Simulation summary

Q: What does r2SCAN meta-GGA give for ZnRhTe in F-43m (+1.2% (110) biaxial strain) (remark: doubtful: the differences between the cells may be largely numerical noise or rounding)?
A: The DOS near E<sub>F</sub> (about ±0.2 eV) is 0.448 states/eV per atom.

Task: estimate the TM result for MgSc<sub>3</sub>O in Cmcm.
Answer: DOS near E<sub>F</sub> (about ±0.2 eV) 0.749 states/eV per atom

Q: What does BLYP give for Au3Bi in I4/mmm?
A: The DOS near E<sub>F</sub> (about ±0.2 eV) is 0.419 states/eV per atom and the average Fermi velocity is 6.946 10⁵ m/s.

Task: estimate the rVV10 result for NbSnPtTe<sub>6</sub> in R3 (+1% (0001) biaxial strain) (remark: doubtful).
Answer: DOS near E<sub>F</sub> (about ±0.2 eV) 0.515 states/eV per atom

Q: What does BEEF-vdW give for Pt<sub>3</sub>HgIn<sub>2</sub> in P4/mmm (+4.5% (001) biaxial strain) (remark: doubtful: it relaxed to a cell whose proportions differ from the given one's by over 8%)?
A: The DOS near E<sub>F</sub> (about ±0.2 eV) is 0.399 states/eV per atom, the strain energy is -2.564 meV atom⁻¹ and the mean in-plane stress (negative in compression) is -0.434 GPa.

Task: estimate the WC result for Mo3Pt2Cu3 in R32.
Answer: DOS near E<sub>F</sub> (about ±0.2 eV) 0.548 states/eV per atom

Task: estimate the N12 result for Cs4PtO4 in C2/m.
Answer: DOS near E<sub>F</sub> (about ±0.2 eV) 1.356 states/eV per atom

Task: estimate the r2SCAN meta-GGA result for PdNb<sub>2</sub>S<sub>6</sub> in C2/m.
Answer: DOS near E<sub>F</sub> (about ±0.2 eV) 0.139 states/eV per atom